{"compound": "(210)-oriented Ca2FO6Ta2 surface", "space_group": "Fd-3m", "method": "r2SCAN+rVV10", "remark": "perhaps lowered by a distortion", "surface energy [J/m²]": 1.20}
{"compound": "(010)-oriented Na4O3Zn surface", "space_group": "Cc", "method": "r²SCAN", "remark": "perhaps lowered by a distortion", "surface energy [J/m²]": 0.73}
{"compound": "PbS2Se2Sr3", "space_group": "P4/mmm", "system": "start: r²SCAN, carriers: holes", "method": "G0W0 from r2SCAN", "hole mass by G0W0, in the lightest direction [mₑ]": 0.14, "hole mass by G0W0, in the heaviest direction [mₑ]": 0.26, "assured density-of-states mass of the holes by G0W0 [mₑ]": 0.16, "complexity factor of the holes by G0W0": 0.9, "assured complexity factor of the holes by G0W0": 0.9}
{"compound": "LaO6SbZr", "space_group": "P312", "method": "PBE0, of the electrons alone, at long wavelengths", "birefringence": 0.120, "refractive index": 1.907}